First-principles data

Calculations on LiTiO₂ (space group No. 141) with r2SCAN yield a formation energy of -2.9 eV per atom.
With r2SCAN, we obtain for Na₂BaLa₂Ti₄O₁₃ (space group No. 139) a formation energy of -3.3 eV per atom.
With r2SCAN, we obtain for Ta13Sn2C12 (space group P-3m1) a volume of 13 Å³ per atom.
With RPBE, we obtain for a (010) slab of MoAlGe (space group No. 43) (slab: large) an adsorption energy of N by RPBE of -0.66 eV.
With r2SCAN, we obtain for Rb₂SnSi₃O₉ (space group No. 176) a shear modulus of 50 GPa and a Young's modulus of 124 GPa.
Calculations on TiSn₆O₈ (space group No. 82) with r2SCAN+rVV10 yield a bulk modulus of 26 GPa.
With r2SCAN+rVV10, we obtain for LaAcO₂(O₂) (space group No. 12) a net magnetic moment of 0.0 μB per atom.
With RPA, on RPBE's structures, we obtain for a (111) slab of FeNiB (space group No. 69) (sites: 1) an adsorption energy of OH in the RPA of -0.38 eV.
Calculations on γ-Ca2SiO4 (space group Pnma) with DD-r2SCANH yield a calculated band gap of 7.9 eV.
Calculations on Ta₅S (space group No. 129) with r2SCAN+rVV10 yield a bulk modulus of 123 GPa.
With r2SCAN, we obtain for MgRuAl₂ (space group No. 225) a net magnetic moment of 0.0 μB per atom.
Calculations on Rh₂O₃ (space group No. 206) with r2SCAN yield a density of 7.73 g/cm³, an energy above competing phases of 139 meV/atom and a cohesive energy of 4.64 eV/atom. Experimentally, Rh2O3 (phase not stated) has a density of 8.2 g/cm³ (hexagonal).
Calculations on Sr₂BeSb₂ (space group No. 59) with r2SCAN+rVV10 yield a volume of 30 Å³ per atom.
With r2SCAN, we obtain for C15 YRh₂ a shear modulus of 67 GPa and a Young's modulus of 176 GPa.
With r2SCAN+rVV10, we obtain for the (10-10) surface of RbLa2Te3 (space group P63/mmc) a surface energy of 0.6 J/m².
Calculations on the (211) surface of Sr4Ti3GeO12 (space group Im-3m) with r2SCAN yield a surface energy of 1.2 J/m².
With r2SCAN+rVV10, we obtain for ZrSn(BO3)2 (space group R-3) a volume of 12 Å³ per atom.
With r2SCAN, we obtain for a (001) slab of double perovskite Sr₂CaWO₆ (space group No. 14) (against: GaN) (remark: from the mean of two faces 1.3 eV apart; about 1.7 eV more on a face of like energy) a semilocal ionisation energy of 5.44 eV and a semilocal electron affinity of 1.79 eV.
Calculations on Ca₂GeSe₄ (space group No. 62) with r2SCAN+rVV10 yield a shear modulus of 16 GPa and a Young's modulus of 41 GPa.
With r2SCAN, we obtain for Fe₂₈Ga₅Te₈ (space group No. 83) a shear modulus of 29 GPa and a Young's modulus of 73 GPa.
With r2SCAN+rVV10, we obtain for a (001) slab of Rb₄LiSc₂CuP₄ (space group No. 111) a semilocal ionisation energy of 1.36 eV and a semilocal electron affinity of -0.18 eV.
With r2SCAN, we obtain for ordered TiSiSb₀.₅As₀.₅ (space group No. 99) a net magnetic moment of 0.0 μB per atom.
Calculations on Ni₃P (space group No. 62) with r2SCAN+rVV10 yield a density of 8.00 g/cm³, an energy above competing phases of 23 meV/atom, a cohesive energy of 4.99 eV/atom and a states at Fermi level of 0.56 per eV per atom. In the lab, Ni3P (Fe3P type, I-4) shows a density of 7.7 g/cm³ (298 K).
With r2SCAN+rVV10, we obtain for BaCu₂TiS₄ (space group No. 17) a volume of 23 Å³ per atom.
With r2SCAN+rVV10, we obtain for Ca2AlSbO6 (space group P21/c) a net magnetic moment of 0.0 μB per atom.
With HSE06, we obtain for Ra₂InNbO₆ (space group No. 225) a calculated least direct gap of 5.09 eV.
Calculations on a (010) slab of La₅Sc₃Ti₃O₁₈ (space group No. 2) with r2SCAN yield a surface energy of 1.1 J/m².
Calculations on PdInGa (space group No. 216) with r2SCAN yield a volume of 20 Å³ per atom.
With r2SCAN, we obtain for brannerite-type MgV2O6 (space group C2/m) a density of 3.65 g/cm³, an energy above competing phases of 13 meV/atom and a cohesive energy of 5.78 eV/atom.
Calculations on Co₃In₆Te (space group No. 139) with r2SCAN yield a density of 8.26 g/cm³, an energy above competing phases of 147 meV/atom, a cohesive energy of 3.04 eV/atom and a states at Fermi level of 0.31 per eV per atom.
Calculations on SrCa₂GeI₂ (space group No. 12) with HSE06 yield a calculated band gap of 0.3 eV.
With r2SCAN, we obtain for KZr₁₀O₂N₉ (space group No. 160) a formation energy of -2.1 eV per atom.